Task: estimate the ωB97M-V/SMD//B3LYP-D4 result for the aqueous oxidation of the Ge-Si bond of Ge(OH)-Si at a corner of a ten-atom cage cut from silicon and capped with H, as on a (111) face, with Si elsewhere (a cluster model of SiGe) by HO2⁻ (3 extra explicit H2O, [etchant] = 1 M, multistep oxidation pathway) (remark: this method missed its lab check; ωB97M-V's barriers for Ge and SiGe are far above those from measured etch rates).
Answer: Gibbs energy barrier at 25 °C (largest rise from the reactants or any minimum reached first) 30.5 kJ/mol and log10 of the Eyring rate per bond in s⁻¹ (25 °C, 1 mol/L of etchant) 7.5

Q: What does ωB97M-V/C-PCM//B3LYP-D4 give for the NH$_{3}$-facilitated splitting of the Si–N linkage of Si(NH$_{2}$)(OH)$_{2}$-NH$_{2}$ (a molecular model of silicon nitride) by water in aqueous media (with 3 extra explicit water molecules and 1 M etchant, via an associative route) (remark: this method missed its lab check; ωB97M-V's Si-N barriers are far below those from measured etch rates)?
A: The Gibbs energy barrier at 25 °C (largest rise from the reactants or any minimum reached first) is 57.8 kJ/mol and the log10 of the Eyring rate per bond in s⁻¹ (25 °C, 1 mol/L of etchant) is 2.7.

Task: estimate the ωB97M-V/SMD//B3LYP-D4 result for Ga silicate Si-O scission by F⁻(aq) (cluster model Si(OH)$_{3}$-OGa(OH)$_{2}$(H$_{2}$O)) (with 3 extra explicit water molecules and 1 M etchant, via an associative route) (remark: this method missed its lab check; a lower path may exist; the metal has fewer neighbors than in many solids, so may react far more easily than its film; the metal may hold too few waters; forms with a further bridge, which can be much lower, were left out).
Answer: Gibbs energy barrier at 25 °C (largest rise from the reactants or any minimum reached first) 60.8 kJ/mol and log10 of the Eyring rate per bond in s⁻¹ (25 °C, 1 mol/L of etchant) 2.1

Task: estimate the LC-ωPBE-D3(BJ)/SMD//B3LYP-D4 result for Si–O bond cleavage in Si(OSiH$_{3}$)F$_{2}$-OSiH$_{3}$ (a cluster model of SiO$_{2}$) by OH⁻ in aqueous solution (with 4 extra explicit water molecules and 1 M etchant, via an associative route) (remark: this method missed its lab check).
Answer: Gibbs energy barrier at 25 °C (largest rise from the reactants or any minimum reached first) 67.2 kJ/mol and log10 of the Eyring rate per bond in s⁻¹ (25 °C, 1 mol/L of etchant) 1.0

Q: What does ωB97M-V/C-PCM//B3LYP-D4 give for the aqueous cleavage of the Y-O bond of Y(OH)2(H2O)-OSi(OH)3 (a cluster model of a silicate of Y) by H2O2 (keeping its O-O bond) (3 further explicit waters, etchant at 1 mol/L, a path on which the metal first binds the new group) (remark: this method missed its lab check; the metal has fewer neighbors than in many solids, so may react far more easily than its film; the metal may hold too few waters; ωB97M-V's barriers on metals are below measured ones; forms with a further bridge, which can be much lower, were left out)?
A: The Gibbs energy barrier at 25 °C (largest rise from the reactants or any minimum reached first) is 38.9 kJ/mol and the log10 of the Eyring rate per bond in s⁻¹ (25 °C, 1 mol/L of etchant) is 6.0.

Task: estimate the LC-ωPBE-D3(BJ)/SMD//B3LYP-D4 result for the aqueous cleavage of the Sn-O bond of SnF3-OSn(OH)3 (a cluster model of SnO2) by water (3 further explicit waters, in pure water, hydrolysis) (remark: this method missed its lab check; the metal has fewer neighbors than in many solids, so may react far more easily than its film; the metal may hold too few waters; ωB97M-V's barriers on metals are below measured ones; forms with a further bridge, which can be much lower, were left out).
Answer: Gibbs energy barrier at 25 °C (largest rise from the reactants or any minimum reached first) 68.3 kJ/mol and log10 of the Eyring rate per bond in s⁻¹ (25 °C, in pure water) 0.8

Q: What does r²SCAN-D4/SMD//B3LYP-D4 give for the aqueous cleavage of the Si-O bond of Si(CH3)(OH)2-OSiH3 (a cluster model of a low-k organosilicate) by HF2⁻ (2 further explicit waters, etchant at 1 mol/L, associative path) (remark: this method missed its lab check)?
A: The Gibbs energy barrier at 25 °C (largest rise from the reactants or any minimum reached first) is 52.4 kJ/mol and the log10 of the Eyring rate per bond in s⁻¹ (25 °C, 1 mol/L of etchant) is 3.6.

Q: What does PBE0-D3(BJ)/SMD//B3LYP-D4 give for the aqueous cleavage of the Si-O bond of Si(OSiH3)(OH)2-OSiH3 (a cluster model of SiO2) by H3PO4 (1 further explicit water, etchant at 1 mol/L, associative path) (remark: this method missed its lab check)?
A: The Gibbs energy barrier at 25 °C (largest rise from the reactants or any minimum reached first) is 76.0 kJ/mol and the log10 of the Eyring rate per bond in s⁻¹ (25 °C, 1 mol/L of etchant) is -0.5.

Task: estimate the PBE0-D3(BJ)/SMD//B3LYP-D4 result for the aqueous cleavage of the B-O bond of B(OH)2-OSi(OH)3 (a cluster model of borosilicate glass) by F⁻ (2 further explicit waters, etchant at 1 mol/L, associative path) (remark: this method missed its lab check).
Answer: Gibbs energy barrier at 25 °C (largest rise from the reactants or any minimum reached first) 74.5 kJ/mol and log10 of the Eyring rate per bond in s⁻¹ (25 °C, 1 mol/L of etchant) -0.3

Task: estimate the PBE0-D3(BJ)/SMD//B3LYP-D4 result for the aqueous oxidation of the Ge-Si bond of GeH(OH)2-SiH3 (a cluster model of SiGe) by H2O2 with F⁻ (3 further explicit waters, etchant at 1 mol/L, its parts already together, an alternative to the lowest path found, multistep oxidation) (remark: this method missed its lab check; rough, as a constrained structure stands in for a saddle; ωB97M-V's barriers for Ge and SiGe are far above those from measured etch rates).
Answer: Gibbs energy barrier at 25 °C (largest rise from the reactants or any minimum reached first) 73.9 kJ/mol

Task: estimate the ωB97M-V/SMD//B3LYP-D4 result for the aqueous oxidation of the Si-Si bond of SiH(OSiH3)(SiH3)-SiH3 (a cluster model of silicon's native oxide) by ClO⁻ (extra explicit H2O: 3, etchant: 1 mol/L, mechanism: one-step oxidation) (remark: this method missed its lab check; only the oxidant's O transfer was searched, and its Cl transfer may be much faster).
Answer: Gibbs energy barrier at 25 °C (largest rise from the reactants or any minimum reached first) 43.0 kJ/mol, log10 of the Eyring rate per bond in s⁻¹ (25 °C, 1 mol/L of etchant) 5.3 and log10 of the second-order Eyring rate constant per bond in L mol⁻¹ s⁻¹ (25 °C, dilute limit) 5.3

Q: What does PBE0-D3(BJ)/SMD//B3LYP-D4 give for Si-O bond breaking by H$_{3}$PO$_{4}$(aq) in SiO$_{2}$ modeled as a Si(OH)$_{2}$F-OSi(OH)$_{3}$ cluster (with 2 extra explicit water molecules and 1 M etchant, via an associative route) (remark: this method missed its lab check)?
A: The Gibbs energy barrier at 25 °C (largest rise from the reactants or any minimum reached first) is 56.3 kJ/mol and the log10 of the Eyring rate per bond in s⁻¹ (25 °C, 1 mol/L of etchant) is 2.9.

Task: estimate the ωB97M-V/C-PCM//B3LYP-D4 result for H$_{3}$O⁺-mediated Si–N bond hydrolysis in SiF$_{3}$–NHSi(CH$_{3}$)$_{3}$ (SiCN cluster model) in aqueous solution (3 additional explicit waters, etchant concentration 1 mol/L, associative mechanism, alternative to the lowest-energy path located) (remark: this method missed its lab check; probably too high, as the hydronium must stay beside the bond; ωB97M-V's Si-N barriers are far below those from measured etch rates).
Answer: Gibbs energy barrier at 25 °C (largest rise from the reactants or any minimum reached first) 59.3 kJ/mol

Q: What does LC-ωPBE-D3(BJ)/SMD//B3LYP-D4 give for the aqueous cleavage of the Si-N bond of Si(OPO(OH)2)(OH)2-NHSiH3 (a cluster model of nitride in phosphoric acid) by two HF (3 additional explicit water molecules, 1 M preassociated etchant, associative pathway) (remark: this method missed its lab check; ωB97M-V's Si-N barriers are far below those from measured etch rates)?
A: The Gibbs energy barrier at 25 °C (largest rise from the reactants or any minimum reached first) is 36.3 kJ/mol and the log10 of the Eyring rate per bond in s⁻¹ (25 °C, 1 mol/L of preassociated etchant) is 6.4.

Task: estimate the ωB97M-V/C-PCM//B3LYP-D4 result for the aqueous cleavage of the Si-O bond of SiF3-OSiH3 (a cluster model of SiO2) by F⁻ (no further explicit waters, etchant at 1 mol/L, associative path) (remark: this method missed its lab check; rough, as its top isn't a saddle; with so few waters the barrier may be far off).
Answer: Gibbs energy barrier at 25 °C (largest rise from the reactants or any minimum reached first) 166.8 kJ/mol and log10 of the Eyring rate per bond in s⁻¹ (25 °C, 1 mol/L of etchant) -16.4

Task: estimate the ωB97M-V/SMD//B3LYP-D4 result for the wet H$_{3}$PO$_{4}$ etch of the Si-O bond in Si(OH)$_{3}$-OSi(CH$_{3}$)$_{3}$, a cluster representing a silylated oxide or low-k film (with 3 extra explicit water molecules and 1 M etchant, via an associative route) (remark: this method missed its lab check).
Answer: Gibbs energy barrier at 25 °C (largest rise from the reactants or any minimum reached first) 78.4 kJ/mol, log10 of the Eyring rate per bond in s⁻¹ (25 °C, 1 mol/L of etchant) -0.9 and log10 of the second-order Eyring rate constant per bond in L mol⁻¹ s⁻¹ (25 °C, dilute limit) -0.9

Task: estimate the ωB97M-V/C-PCM//B3LYP-D4 result for the cleavage of the Si-N bond in Si(NH$_{2}$)$_{2}$(OH)-NHSiH$_{3}$ (Si3N4 cluster model) by aqueous HF in the presence of H$_{3}$PO$_{4}$ (3 additional explicit water molecules, 1 M preassociated etchant, alternative associative pathway, not the lowest path found) (remark: this method missed its lab check; ωB97M-V's Si-N barriers are far below those from measured etch rates).
Answer: Gibbs energy barrier at 25 °C (largest rise from the reactants or any minimum reached first) 79.7 kJ/mol

Q: What does PBE0-D3(BJ)/SMD//B3LYP-D4 give for the wet-etch step in which HF and H$_{3}$O⁺ in water jointly break the Ge-O bond of the GeO cluster model Ge(OH)-OGeOH (3 additional explicit water molecules, 1 M preassociated etchant, associative pathway) (remark: this method missed its lab check)?
A: The Gibbs energy barrier at 25 °C (largest rise from the reactants or any minimum reached first) is 30.8 kJ/mol and the log10 of the Eyring rate per bond in s⁻¹ (25 °C, 1 mol/L of preassociated etchant) is 7.4.

Q: What does r²SCAN-D4/SMD//B3LYP-D4 give for acetic-acid-assisted hydrolysis of the Si-O bond in SiF$_{3}$-OSiH$_{3}$, a cluster model of SiO$_{2}$, in aqueous solution (3 additional explicit waters, etchant concentration 1 mol/L, associative mechanism, alternative to the lowest-energy path located) (remark: this method missed its lab check; rough, as a constrained structure stands in for a saddle)?
A: The Gibbs energy barrier at 25 °C (largest rise from the reactants or any minimum reached first) is 27.4 kJ/mol.

Task: estimate the r²SCAN-D4/SMD//B3LYP-D4 result for the aqueous cleavage of the Si-N bond of Si(CH3)2(NH2)-NHSiH3 (a cluster model of SiCN) by H3PO4 with H3O⁺ (3 further explicit waters, etchant at 1 mol/L, its parts already together, associative path) (remark: this method missed its lab check; the vibrations don't confirm a saddle; ωB97M-V's Si-N barriers are far below those from measured etch rates).
Answer: Gibbs energy barrier at 25 °C (largest rise from the reactants or any minimum reached first) 25.0 kJ/mol and log10 of the Eyring rate per bond in s⁻¹ (25 °C, 1 mol/L of preassociated etchant) 8.4

Q: What does PBE0-D3(BJ)/SMD//B3LYP-D4 give for Si-H bond cleavage in Si(OSiH$_{3}$)(SiH$_{3}$)$_{2}$-H (cluster model of Si native oxide) by aqueous NH$_{2}$O⁻ (3 additional explicit waters, etchant concentration 1 mol/L, associative mechanism, alternative to the lowest-energy path located) (remark: this method missed its lab check)?
A: The Gibbs energy barrier at 25 °C (largest rise from the reactants or any minimum reached first) is 64.0 kJ/mol.

Q: What does LC-ωPBE-D3(BJ)/SMD//B3LYP-D4 give for aqueous-phase scission of the germanium–silicon bond in GeH$_{2}$(SiH$_{3}$)-SiH$_{3}$ (a molecular model for SiGe) by the F⁻ ion (plus 6 explicit H2O, etchant conc. 1 M, proceeding directly with no adduct on a path other than the lowest found) (remark: this method missed its lab check; rough, as a constrained structure stands in for a saddle; ωB97M-V's barriers for Ge and SiGe are far above those from measured etch rates)?
A: The Gibbs energy barrier at 25 °C (largest rise from the reactants or any minimum reached first) is 185.7 kJ/mol.

Task: estimate the ωB97M-V/SMD//B3LYP-D4 result for the aqueous oxidation of the Si-H bond of SiH2(CH3)-H (a cluster model of hydrogen-rich SiC or SiCO) by HO2⁻ (3 extra explicit H2O, [etchant] = 1 M, multistep oxidation pathway) (remark: this method missed its lab check).
Answer: Gibbs energy barrier at 25 °C (largest rise from the reactants or any minimum reached first) 87.6 kJ/mol, log10 of the Eyring rate per bond in s⁻¹ (25 °C, 1 mol/L of etchant) -2.6 and log10 of the second-order Eyring rate constant per bond in L mol⁻¹ s⁻¹ (25 °C, dilute limit) -2.6

Q: What does DLPNO-CCSD(T)/CBS//B3LYP-D4 plus ωB97M-V/SMD solvation give for the aqueous cleavage of the Si-O bond of Si(OSiH3)F2-OSiH3 (a cluster model of SiO2) by F⁻ (no further explicit waters, etchant at 1 mol/L, associative path) (remark: this method missed its lab check; rough, as its top isn't a saddle; with so few waters the barrier may be far off)?
A: The Gibbs energy barrier at 25 °C (largest rise from the reactants or any minimum reached first) is 115.6 kJ/mol and the log10 of the Eyring rate per bond in s⁻¹ (25 °C, 1 mol/L of etchant) is -7.5.